Computed values

At the RPBE on rescaled r2SCAN geometries level, an interstitial O atom in TiC (No. 225) (O takes a site of C and pushes that atom out, under 1 bar of O2, if no compound forms) (remark: not checked against measurements; beyond the dilute limit, so only a formal value) shows a log10 of the solubility in O atoms per host atom (100 °C) of 6.0, a log10 of the solubility in O atoms per host atom (400 °C) of 1.5 and a log10 of the solubility in O atoms per host atom (800 °C) of -0.5.

At the PBEsol ΔSCF on HSE06 geometries level, an added N atom (bonded to 1 O at 1.43 Å, 1 Si at 1.83 Å and 2 In at 2.12 to 2.13 Å; 1.9 Å into the amorphous InGaZnO4 from the interface) at an O vacancy with 2 N in place of 2 O beside it (charge +2; 1.1 Å into the amorphous InGaZnO4 from the interface) in a stack of all-amorphous SiO2-on-InGaZnO4 stack (remark: atoms' shifts narrowly missed their lab check; one small model of the interface; includes a wider rearrangement of the stack; an unsure alignment) shows a core-level N 1s binding energy (from the valence band maximum of amorphous InGaZnO4, calibrated to one measured line) of 397.78 eV.

According to DD-r2SCAN, S on O's site next to Zr on Si's site in alpha-quartz SiO2 (P3221) (net spin 1 μB at charge +3 and 0 μB at charge +2, in a metastable form at charge +2) (remark: it has rearranged away from the named sites; an unsure charge correction; such values missed their lab check) has a relaxation energy (charge +3, from the geometry of charge +2) of 2.03 eV and a relaxation energy (charge +2, from the geometry of charge +3) of 1.56 eV.

At the LAK with a full core hole on r2SCAN geometries level, an O atom (neighbours Zn at 1.90 Å (which has 4 O), Zn at 1.92 Å (4 O), Zn at 1.99 Å (4 O), In at 2.19 Å (5 O)) in amorphous In-Ga-Zn oxide (In:Ga:Zn = 2:1:3) (defect-free, quenched sample 7, 1 eV broadening, energy scale calibrated to ZnO's measured peak) (remark: such values missed their lab check; a learned potential made the glass) shows an onset of the O K-edge absorption (where the cross-section reaches 0.25 Mb) of 532.34 eV, a centroid of the O K-edge absorption (over 528 to 548 eV) of 538.70 eV and a peak energy of the O K-edge absorption (the only peak) of 534.7 eV.

At the HSE06 on r2SCAN+rVV10 geometries level, polar o-Hf0.5Zr0.5O2 with 3.12% of the cations replaced by Sr and 1.56% of the O sites left vacant as compensation ((001) film at 0% biaxial strain, one quasi-random Zr16Hf15SrO63 cell, uniform polarization reversal with the polar and spacer layers swapping roles) shows a calculated band gap (at the transition state) of 5.41 eV.

At the rev-vdW-DF2 level, an ordered monolayer of the aminosilane C16H37NSi (O-H* + R-SiMe2(NMe2) → O-SiMe2R* + HNMe2, R = dodecyl) on hydroxylated rutile SnO2(110), with 4.7 terminal OH and 4.7 bridging OH per nm² (3.11 molecules per nm², 2 per cell) (remark: sensitive to the slab's thickness) shows a number of gauche bonds in the tails of 1 per cell, a mean number of bonds to the surface of 1 per molecule and a mean bond length from the molecule's Si to the surface's O of 1.71 Å.

According to r2SCAN-D4//ωB97X-D3(BJ), the gas-phase ligand exchange Ta((CH3)3CN)(N(CH3)2)3 + BH3 → TaH((CH3)3CN)(N(CH3)2)2 + BH2N(CH3)2 (remark: not checked against measurements) has a reaction enthalpy at 298 K of -77.3 kJ/mol.

At the r2SCAN+rVV10 level, a free-standing (10-10) film of 10 cation layers cut from α (corundum, R-3c) Ga2O3 (indexed on a 5.0 × 5.0 × 13.4 Å cell, with 7 H2O taken up on each face per 67 Å² cell) (remark: not checked against measurements; some molecules are loosely bound and turn easily; sensitive to the arrangement of H) shows a mean bond length of O bound to 3 cations (at the face with the lower vacuum level) of 1.95 Å, a mean Bader charge of O bound to 3 cations (at the face with the lower vacuum level) of -1.31 e, a mean bond length of OH bound to 1 cation (at the face with the lower vacuum level) of 1.91 Å, a mean Bader charge of OH bound to 1 cation (at the face with the lower vacuum level) of -0.66 e, a mean bond length of OH bound to 2 cations (at the face with the lower vacuum level) of 1.97 Å and a mean Bader charge of OH bound to 2 cations (at the face with the lower vacuum level) of -0.67 e.

At the DFT (r2SCAN) level, Ni-site In in amorphous Ni50Zr50 (mean over sites) (remark: this method missed its lab check; a learned potential made the glass; only 1 site gave a value; sites were chosen for an easy hop of the host's atom) shows an activation energy of the vacancy hop relative to Ni's own (barrier difference less binding) of -0.49 eV.

At the DFT (r2SCAN) level, diffusion of the pair of substitutional Mn and a vacancy on Si sites along the Σ11 (113)[1-10] symmetric tilt grain boundary in fluorite NiSi2 (remark: not checked against measurements) shows a segregation energy from the same defect in bulk NiSi2 (negative if bound) of -0.74 eV.

At the DFT (r2SCAN) level, a pair made of Al-site Hf and La-site Ca in rhombohedral LaAlO3 (No. 167) (in its lowest form at each charge) (remark: rough, as the host's stress is far from linear; depends on the cell's size; not checked against measurements) shows a relaxation volume (charge 0) of 12.5 Å³, a slope of the formation energy with tensile biaxial strain in the (001) plane (charge 0) of -93 meV/%, a slope of the formation energy with tensile strain under uniaxial stress along [100] (charge 0, minimum over orientations) of -60 meV/% and a slope of the formation energy with tensile strain under uniaxial stress along [100] (charge 0, maximum over orientations) of 18 meV/%.

According to r2SCAN on r2SCAN+rVV10 geometries, one Ne atom in non-crystalline Zr2Al2O7 (at one cell's lowest site, centred 2.26 Å from the nearest atom of the undisturbed glass, closest contact Ne to O 2.45 Å) (remark: not checked against measurements; a learned potential made the glass) has a solution energy (from the free gas, negative if bound) of 0.43 eV.

According to PBEsol on r2SCAN+rVV10 geometries, a polar Pca2_1 ZrO2(001) slab between the (110) faces of two molybdenum electrodes shorted together (8 cation planes thick, bcc Mo strained to fit the film, abrupt single-domain model, polarization counted from cubic fluorite, with 1/2 F added for each outermost cation at its top interface, polarized toward the top interface) (remark: not checked against measurements) has a shift of the top interface's electron barrier from the stoichiometric interface's of 0.15 eV.

According to RPBE//rev-vdW-DF2, the reaction C2H4* → 2 CH2* on Al/Cu-terminated η2-CuAl(001) (axes b < c < a) (remark: not checked against measurements) has a reaction energy (each species adsorbed separately) of 0.40 eV.

At the transition-state theory with Eckart tunneling on CCSD(T)//ωB97X-D3(BJ) level, the gas-phase protolysis SnCl4 + CH3SH → Sn(CH3S)Cl3 + HCl (remark: the same calculation in ωB97M-V missed its lab check on rates; its basis overbinds saddles with such heavy atoms, so the barrier is probably too low) shows a log10 of the rate constant in cm³ molecule⁻¹ s⁻¹ (100 °C, high-pressure limit) of -22.1, a log10 of the rate constant in cm³ molecule⁻¹ s⁻¹ (200 °C, high-pressure limit) of -20.4, a log10 of the rate constant in cm³ molecule⁻¹ s⁻¹ (300 °C, high-pressure limit) of -19.2 and a log10 of the rate constant in cm³ molecule⁻¹ s⁻¹ (400 °C, high-pressure limit) of -18.4.

According to HSE06 on r2SCAN+rVV10 geometries, polar orthorhombic (Pca21) HfO2 with Ce on 12.5% of the cation sites ((111) film at +2% biaxial strain, one quasi-random Hf28Ce4O64 cell, uniform polarization reversal with oxygen crossing the cation planes, through Pbcm) has a calculated band gap (at the transition state) of 3.65 eV.

At the rev-vdW-DF2 level, incoming H atom adsorbed on Mo(321) with 12.6 NH per nm² already on the surface (1.11 nm² cell) (remark: this method missed its lab check on clean surfaces) shows a formation energy (against H2(g)) of -0.68 eV and a change in adsorption energy from the clean surface (positive if weaker) of 0.08 eV.

According to rev-vdW-DF2 on r2SCAN+rVV10 geometries, the reaction Te-O + H2O → Te-OH + H-O of one molecule with one Te-O bond in non-crystalline TeO2 (at one 2.11 Å bond picked for a low transition state, with the attacked Te bonded to 4 O, and the leaving O to 2 Te at an angle of 125° to the bond) (remark: barely checked against measurements; a learned potential made the glass; other bonds change too; probably about 0.2 eV too low, to judge by coupled cluster on molecules) has a transition-state energy (relative to the free gas and the empty glass) of 0.07 eV and an activation barrier (from the molecule's lowest state beside the bond) of 0.59 eV.

At the r2SCAN + T-matrix and Boltzmann transport level, an interstitial Ni atom in 4H-SiC (4H polytype, charge +1, 1 unpaired electron, no free-carrier scattering, 1e20 defects/cm³) (remark: this method missed its lab check on dopants that give free carriers; the defect's scattering is probably a little low; leaves out scattering by the defect's spin or reorientation; rough, as its electronic state depends on the k-points) shows a mean phonon-defect scattering rate (2 THz) of 0.86 ns⁻¹, a mean phonon-defect scattering rate (3 THz) of 99 ns⁻¹, a mean phonon-defect scattering rate (4 THz) of 110 ns⁻¹, a mean phonon-defect scattering rate (6 THz) of 150 ns⁻¹, a mean phonon-defect scattering rate (8 THz) of 100 ns⁻¹ and a mean phonon-defect scattering rate (12 THz) of 92 ns⁻¹.

According to G0W0@ωB97X-D3(BJ)//ωB97X-D3(BJ), gaseous GeHMeCl (name: chlorohydrido(methyl)germanium) (remark: not checked against measurements) has a binding energy of occupied level 13 (counted from the highest, with levels of like energy grouped) of 24.8 eV.

According to HSE06 on r2SCAN+rVV10 geometries, a free-standing (100) film of 6 cation layers cut from antipolar orthorhombic (Pbca) HfO2 (indexed on a 10.0 × 5.2 × 5.0 Å cell, with 1 × (O added as a peroxide) on each face per 26 Å² cell) (remark: not checked against measurements; the bare film is only metastable) has an energy change from the bare film (per O added as a peroxide, taking up O2, negative if favorable) of 0.242 eV and a change in ionisation energy from the bare film (from the bulk band edge, mean of both faces) of -0.02 eV.

At the LAK on r2SCAN geometries level, an In atom (bonded to 4 O; to 5 O without the defect; 2.61 Å from the defect) at an O vacancy (charge +2; the missing O was bonded to 1 In, 1 Ga and 1 Zn; nearest metals Ga at 1.9 Å, Zn at 2.0 Å, In at 2.6 Å, Ga at 3.3 Å and Ga at 3.3 Å) in amorphous InGaZnO_x (In/Ga/Zn molar ratio 2/1/2) (remark: such values missed their lab check, which had only other elements; a learned potential made the glass; includes a lasting rearrangement of the glass) shows a quadrupole coupling C_Q of ¹¹⁵In of 266 MHz.

At the harmonic transition-state theory on r2SCAN+rVV10//rev-vdW-DF2 level, SiH4_ad + F_ad → SiH3_ad + HF_ad on HfSi(210) (Si-terminated, b < c < a) (remark: the same calculation in rev-vdW-DF2 missed its lab check on barriers) shows a log10 of the forward rate constant in s⁻¹ (200 °C, per site at unit coverages) of -4.6, a log10 of the forward rate constant in s⁻¹ (300 °C, per site at unit coverages) of -1.5, a log10 of the forward rate constant in s⁻¹ (400 °C, per site at unit coverages) of 0.8 and a log10 of the backward rate constant in s⁻¹ (300 °C, per site at unit coverages) of 9.9.

According to r2SCAN+rVV10, the band of the rock of CH3 bonded to C (the 2nd highest in wavenumber of 3 such; 2 modes per cell) at the reacting site before the step O-H* + O-SiH2(NHtBu)* → (O)2SiH2* + tBuNH2 (earlier: SiH2(NHtBu)2 binds at O-H and loses NHtBu as tBuNH2) on amorphous InGaZnO4 with 6.9 OH per nm² (1.2 nm² cell) (remark: such values missed their lab check in r2SCAN+rVV10; one small patch, and a learned potential made the glass) has a harmonic wavenumber of the band's lowest mode of 1047 cm-1 and a harmonic wavenumber of the band's highest mode of 1059 cm-1.